Calculated properties

Q: What does r²SCAN-L give for TiTaNbAl₅ [P4/mmm, no. 123]?
A: The electronic DOS in a window of about ±0.2 eV centered on the Fermi energy is 0.333 states/eV per atom.

Task: estimate the HSE06 result for HfW₂VC₄ [I4/mmm, no. 139].
Answer: electronic DOS in a window of about ±0.2 eV centered on the Fermi energy 0.401 states/eV per atom

Q: What does LDA give for Ba₂LiAuAs₂ [P6̄m2, no. 187]?
A: The electronic DOS in a window of about ±0.2 eV centered on the Fermi energy is 0.028 states/eV per atom.

Task: estimate the LDA result for HfMnAu₄ [P4/mmm, no. 123] (at 16 GPa).
Answer: electronic DOS in a window of about ±0.2 eV centered on the Fermi energy 0.440 states/eV per atom, near-E_F spin polarization 18.10 % and maximum spin magnetic moment on a single atom 3.615 Bohr magnetons

Task: estimate the r²SCAN+SOC result for Mg₅GaSn [P4/mmm, no. 123].
Answer: electronic DOS in a window of about ±0.2 eV centered on the Fermi energy 0.267 states/eV per atom

Q: What does r2SCAN give for ZrNbAlC [P6̄m2, no. 187]?
A: The electronic DOS in a window of about ±0.2 eV centered on the Fermi energy is 0.371 states/eV per atom and the ΔE relative to P63mc is 5.14 meV per atom.

Q: What does rVV10 give for Zr2TiTe6 [P-3m1]?
A: The electronic DOS in a window of about ±0.2 eV centered on the Fermi energy is 0.430 states/eV per atom, the G_VRH is 19.41 GPa, the VRH Young's modulus is 48.30 GPa, the elastic modulus C11 is 70.74 GPa, the elastic modulus C12 is 17.02 GPa and the elastic modulus C13 is 16.99 GPa.

Task: estimate the r2SCAN result for InCu [P63/mmc] (at 10 GPa).
Answer: electronic DOS in a window of about ±0.2 eV centered on the Fermi energy 0.405 states/eV per atom and average Fermi velocity 10.89 10⁵ m/s